First-principles data

| crystal | symmetry | system | functional | remark | result |
|---|---|---|---|---|---|
| bare Ru(0001) | - | C atom (in C14H18Ru; bonded to H and 2 C, and to Ru of the surface; C-C 1.44 Å, C-surface Ru 2.26 Å; one of 2 alike) of reacted Ru(EtCp)2 (rearranged), coverage 0.99 per nm² | r2SCAN ΔSCF on r2SCAN+rVV10 geometries | its lab check passed, but had no case like this; other products may be lower | core-level C 1s binding energy (from the Fermi level, calibrated to one measured line) 284.14 eV |
| rutile SnO2 | P42/mnm | Cd on Sn's site, net spin 1 μB at charge -1 and 0 μB at charge -2 | DD-r2SCAN | - | transition level above valence band (-1/-2) 1.72 eV; transition level below conduction band (-1/-2) 2.26 eV |
| GaN | - | B-for-Ga substitution complexed with an In-for-Ga substitution (BGa–InGa), charge 0, C1 symmetry, local vibrational mode: the 3rd highest of 7 found about its light atoms | PBEsol at r2SCAN's lattice | the defect has a further local mode, which wasn't calculated; may lie within the host's longitudinal optical band | harmonic wavenumber 741 cm-1 |
| silanol-terminated SiO2 (α-cristobalite, (101) face) with 4.9 single ≡Si–OH sites per nm² | - | surface O atom (bonded to Si, and to Ru of the adsorbate; 0.3 Å below the adsorbate-free surface's top heavy atom) beside the adsorbed product of the step O-Ru(C5H5)* + H2O + H2O → O-Ru(OH)* + CpH + H2O (earlier: RuCp2 binds at O-H and loses Cp as CpH), θ = 0.61 nm⁻² | HSE06 ΔSCF on r2SCAN+rVV10 geometries | its lab check passed, but had no case like this; the product may have lower forms | core-level O 1s binding energy (from the vacuum level of the adsorbate-free surface, calibrated to one measured line) 536.37 eV; core-level O 1s binding-energy shift (relative to the substrate's own line) -1.58 eV |
| [Cr(C2H3O2)(H2O)5]²⁺(aq) ⇌ [Cr(C2H3O2)(OH)(H2O)4]⁺(aq) + H⁺(aq) | - | ligand, in any protonation state: acetate | ωB97M-V/SMD//B3LYP-D4 with no outer waters and a literature proton hydration energy | this method missed its lab check; the method's mean absolute error on like measurements is 4.1 log units | pKa at 25 °C -2.2; standard Gibbs energy of reaction at 25 °C -12.4 kJ/mol |
| RhAl | Pm-3m, No. 221 | random distribution of W on the Rh sublattice, 11.8 defects per 100 lattice sites, i.e. 24% of the Rh sublattice | r2SCAN on PBEsol geometries | - | density of states at the Fermi level 0.33 states/(eV atom) |
| WOCl4 + CH3SH → WO(CH3S)Cl3 + HCl (gas-phase protonolysis) | - | - | CCSD(T)//ωB97X-D3(BJ) | the same calculation in ωB97M-V missed its lab check on transition metals' reaction enthalpies | reaction enthalpy at 298 K 2.0 kJ/mol |
| ligand redistribution Ta(CH3O)5(g) + SiH2Cl2(g) → Ta(CH3O)4Cl(g) + SiH2ClOCH3(g) | - | - | ωB97X-D3(BJ) | - | Ta-Cl distance (new bond in the first product) 2.39 Å; Ta-Cl Mayer bond order (new bond in the first product) 0.93; Hirshfeld charge on the Ta in the first product 0.82 e; Si-O distance (new bond in the second product) 1.63 Å; Si-O Mayer bond order (new bond in the second product) 1.20; Hirshfeld charge on the Si in the second product 0.41 e |
| (Zn, W)-codoped w-GaN with Zn on 37.5% and W on 12.5% of cation sites | - | fully relaxed Ga24Zn18W6N48 supercell, one special quasi-random structure | r2SCAN+rVV10 | not checked against measurements | lattice constant a 3.245 Å; lattice constant c 5.228 Å |
| a-GaZnO (Ga:Zn = 1:2) | - | O atom (bonded to 3 Ga and 1 Zn; to 3 Ga without the defect; 3.60 Å from the defect) at interstitial H (charge -1; as a hydroxyl; nearest metals Ga at 2.3 Å, Zn at 2.4 Å, Zn at 2.6 Å, Zn at 2.7 Å and Zn at 3.0 Å) | LAK on r2SCAN geometries | such values missed their lab check; a learned potential made the glass; metals trap two of the electrons, and in HSE06 such forms are almost never as stable as charge +1; includes a lasting rearrangement of the glass | quadrupole coupling C_Q of ¹⁷O 3.63 MHz |
| Au adatom on freestanding monolayer 2H-WS2 under 2% biaxial tensile strain | - | - | HSE | such sites, shapes and spins missed their lab check | net spin moment (charge +1) 0.0 μB; distance from the Au atom to its nearest neighbour, S (charge +1) 2.26 Å; height of the Au atom above the sheet's outer atomic plane (charge +1) 2.19 Å; Bader charge of the Au atom (charge +1) 0.33 e; net spin moment (charge 0) 1 μB; distance from the Au atom to its nearest neighbour, S (charge 0) 2.40 Å |
| AlSb | - | Fe interstitial (Fe_i), +1 charge state with 3 unpaired e⁻ | r²SCAN | - | on-site force constant of Fe (softest direction) 1.6 eV/Å²; on-site force constant of Fe (intermediate direction) 1.6 eV/Å²; on-site force constant of Fe (stiffest direction) 2.7 eV/Å² |
| hydrolysis of the Ge–O bond of GeH3-OH in aqueous solution | - | pure water, 3 explicit water molecules added, via the associative pathway | r2SCAN-D4/SMD//B3LYP-D4 | this method missed its lab check; in ωB97M-V/SMD it lies below a neighboring minimum, so is no barrier from that side | Gibbs energy of the first transition state relative to the separated reactants (Ge-O forms and 2 H transfers, 25 °C) 78.9 kJ/mol |
| Si0.5Ge0.5(100)-2×1 with 1 ML of H (one on every dimer atom) | - | reacted SF4 (split into F3S (on Ge) and F (on Si)), θ = 0.82 nm⁻² | r2SCAN on r2SCAN+rVV10 geometries | one random arrangement of the alloy; other products may be lower | shift of the vacuum level by the adsorbate (relative to the adsorbate-free surface) 0.57 eV |
| monoclinic HfO2 | - | Si-for-Hf substitution complexed with a W-for-Hf substitution (SiHf–WHf), total magnetization (μB): 1 for q = -1, 2 for q = -2, metastable minimum for q = -2 | HSE | may be a broken-symmetry spin state; such energies were too low in their lab check | vertical photoionization energy (electron release from charge -2) 1.87 eV |
| antipolar orthorhombic (Pbca) Hf0.5Zr0.5O2 with uncompensated vacancies on 3.12% of the O sites | - | clamped to the polar phase's (111) plane at 0% biaxial strain, in its own lowest orientation, one quasi-random Hf16Zr16O62 cell | r2SCAN+rVV10 | - | volume per cation site 33.22 Å³; mean in-plane stress (positive if tensile) 0.9 GPa |
| rutile TiO2 | P42/mnm, No. 136 | vanadium-for-Ti substitution, net magnetization 0 μB (q = +1), 1 μB (q = 0) | DD-r2SCAN | depends on the cell's size; from an extrapolated curve; such barriers missed their lab check, and real ones can be far lower | classical capture barrier from the configuration-coordinate curves (electron capture at charge +1) 0.04 eV |
| third transition state in the aqueous cleavage of the Si-O bond of Si(OH)2F-OH by water | - | 3 further explicit waters, in pure water, associative path; at this point: H transfer | B3LYP-D4/C-PCM | - | Si-O distance (bond to the leaving group) 1.789 Å; magnitude of the imaginary frequency 270 cm-1 |
| Sc in place of one Al atom 2.8 Å below the Al-terminated RuAl(100) surface | - | - | rev-vdW-DF2 | this method missed its lab check on pure metals | substitution energy (Sc taken from solid Sc, Al returned to solid Al) 0.18 eV; segregation energy (from the like site 5.8 Å deep, negative if this site is favored) -0.02 eV |
| WC | P-6m2, No. 187 | one Ar atom captured by the C monovacancy, Ar with 6 W and 8 C neighbors | PBEsol on rescaled r2SCAN geometries | not checked against measurements; the small cell strains the interstitial, raising its energy | binding energy of interstitial Ar to the vacancy (positive if they attract, without zero-point energy) 7.52 eV; binding energy of interstitial Ar to the vacancy (positive if they attract, with zero-point energy from r2SCAN) 7.52 eV |
| Ta2C | P-3m1, No. 164 | Cr interstitial (Cr_i) | RPBE on r2SCAN geometries | not checked against measurements | solution energy (against bulk Cr) 4.95 eV |
| (111) face of bare aluminum | - | ordered monolayer of the phosphonic acid C6H6F9O3P (R-PO(OH)2 → RPO3H* + ½ H2, R = 1H,1H,2H,2H-perfluorohexyl), grafting density 3.63 molecules/nm², 1 per simulation cell | optB88-vdW on rev-vdW-DF2 geometries | not checked against measurements; noisy by about 0.05 eV | work function of the uncoated surface 4.23 eV |
| anatase TiO2 co-doped with 4 Zn and 8 Sb on Ti sites per 12 formula units | - | lowest-energy configuration found, relaxed at zero stress, space group Cm, ideal anatase axes a ≤ b, single domain, clamped, 0 K | DFT-LDA | the same calculation in r2SCAN+rVV10 missed its lab check; the gap is narrow, which makes responses unsure | mean static permittivity 10.9; static permittivity along a 11.4; static permittivity along b 11.5; static permittivity along c 9.66 |
| Ti5Si3 | P63/mcm, No. 193 | H diffusing interstitially, direction of most rapid transport [001], excluding tunnelling effects | RPBE + harmonic transition-state theory on rescaled r2SCAN geometries and vibrations | not checked against measurements | log10 of the diffusivity in m²/s (100 °C) -11.1; log10 of the diffusivity in m²/s (400 °C) -9.0; log10 of the diffusivity in m²/s (800 °C) -8.0; activation energy of diffusion (Arrhenius slope at 400 °C) 0.35 eV; log10 of the diffusion prefactor D0 in m²/s (400 °C) -6.3 |